Crystal, Symmetry, Functional, Result
V6FeRh, Cmmm, DFT-r2SCAN, Drude plasma frequency 4.43 eV; Fermi-surface rms average of vF 3.82 ×10⁵ m/s; resistivity–mean free path product (ρλ) 10.7 ×10⁻¹⁶ Ω m²; smallest intraband plasma frequency 4.32 eV; maximum plasma frequency 4.57 eV; ρ × λ (best axis) 9.85 ×10⁻¹⁶ Ω m²
MgAu₂F₈, "P2₁/c, #14", DFT-HSE06, computed Eg 4.2 eV